Within r²SCAN, SnSi7 (R3m) (at the lattice parameters of GeSi7) is found to have an electronic DOS in a window of about ±0.2 eV centered on the Fermi energy of 0.066 states/eV per atom. SnZn4Se5 (I4/mmm) (at the lattice parameters of Cd4SnSe5) was studied in r2SCAN+SOC, where its electronic DOS in a window of about ±0.2 eV centered on the Fermi energy equals 0.181 states/eV per atom. Mo3Cu (P2/m) was studied in HSE06, where its electronic DOS in a window of about ±0.2 eV centered on the Fermi energy equals 0.510 states/eV per atom and its ⟨v_F⟩ equals 4.791 10⁵ m/s. SnZr3 (Pm-3m) was studied in MS2, where its electronic DOS in a window of about ±0.2 eV centered on the Fermi energy equals 1.207 states/eV per atom and its ⟨v_F⟩ equals 3.049 10⁵ m/s. ReIn (P6/mmm) was studied in HSE06, where its electronic DOS in a window of about ±0.2 eV centered on the Fermi energy equals 0.293 states/eV per atom, its isotropic shear modulus μ (Hill approximation) equals 81.07 GPa, its E_VRH equals 210.1 GPa, its elastic stiffness coefficient c11 equals 355.1 GPa, its elastic stiffness coefficient c12 equals 160.8 GPa and its elastic stiffness coefficient c13 equals 61.43 GPa. Within r2SCAN+SOC, ZnCuSr2 (R3m) (+3.6% uniaxial deformation along [11-20]) is found to have an electronic DOS in a window of about ±0.2 eV centered on the Fermi energy of 0.680 states/eV per atom and a ⟨v_F⟩ of 5.041 10⁵ m/s. Within r2SCAN+SOC, Ir2PtCuAl4 (C222) is found to have an electronic DOS in a window of about ±0.2 eV centered on the Fermi energy of 0.306 states/eV per atom. SnAu8 (I4/mmm) (at the lattice parameters of Pt8Sn) was studied in r2SCAN+rVV10 (remark: doubtful), where its electronic DOS in a window of about ±0.2 eV centered on the Fermi energy equals 0.245 states/eV per atom. ZnCaSi (I4_1md) was studied in HSE06, where its electronic DOS in a window of about ±0.2 eV centered on the Fermi energy equals 0.305 states/eV per atom, its isotropic shear modulus μ (Hill approximation) equals 35.53 GPa, its E_VRH equals 88.64 GPa, its elastic stiffness coefficient c11 equals 91.17 GPa, its elastic stiffness coefficient c12 equals 45.17 GPa and its elastic stiffness coefficient c13 equals 25.20 GPa. Cu2ZrSc3 (P4/mmm) (ε_biax = +2.4% in the (001) plane) was studied in LDA (VWN), where its electronic DOS in a window of about ±0.2 eV centered on the Fermi energy equals 0.962 states/eV per atom. AlCu6Zr (P4/mmm) (at the lattice parameters of ZrNi6Al) was studied in LDA, where its electronic DOS in a window of about ±0.2 eV centered on the Fermi energy equals 0.552 states/eV per atom. Within HSE06, Mg2Rh (P-3m1) is found to have an electronic DOS in a window of about ±0.2 eV centered on the Fermi energy of 0.384 states/eV per atom. AlZn3La (I4mm) was studied in r²SCAN, where its electronic DOS in a window of about ±0.2 eV centered on the Fermi energy equals 0.399 states/eV per atom. VWSiGe (Pmm2) (at the lattice parameters of WTiSiGe) was studied in r²SCAN, where its electronic DOS in a window of about ±0.2 eV centered on the Fermi energy equals 0.691 states/eV per atom. Within r2SCAN+SOC, HfZrP2S2 (Imm2) (on the lattice of HfZrAs2S2) is found to have an electronic DOS in a window of about ±0.2 eV centered on the Fermi energy of 0.148 states/eV per atom. Within optB88-vdW, Ta2Se (P4/nmm) is found to have an electronic DOS in a window of about ±0.2 eV centered on the Fermi energy of 0.651 states/eV per atom.